Crystal  Space group  Theory  Remark  Result
orthorhombic ordered BaFe2P1.5Sb0.5  Amm2  DFT-PBE  -  formation energy -0.66 eV per atom
monoclinic HfZrTiS3Se3  Cm  r²SCAN+D3(BJ)  -  volume 22.8 Å³ per atom
trigonal NaMgBiI6  P312  DFT (r2SCAN)  doubtful  mean electron effective mass 0.91 electron masses
tetragonal Fe2Pd9Cu  P4/mmm  PET-OMat-S (machine-learned potential)  -  bulk modulus 146 GPa